At the rev-vdW-DF2 level, atomic H adsorbate on Si-terminated PtSi(011), indexed with b < a < c, with a preadsorbed Pt density of 12.7 per nm² (slab area 1.58 × 10⁻¹⁴ cm² per cell) (remark: the surface itself rearranges; the layer rearranges into a lower form than its reference; the layer has a lower arrangement that the search missed; the layer is metastable) shows a shortest adsorbate-to-substrate H–Pt bond distance of 1.73 Å.

According to r2SCAN+rVV10, SiMe3(NMe2) adsorbed on Pt(111), with a quarter layer of O in fcc hollows (2×2) (coverage 0.94 per nm², intact) has a shortest H(adsorbate)-Pt(surface) bond length of 1.79 Å, a largest-magnitude change in C-H bond length on adsorption (signed) of 0.123 Å, a largest-magnitude change in C-N bond length on adsorption (signed) of -0.067 Å and a largest-magnitude change in Si-N bond length on adsorption (signed) of 0.042 Å.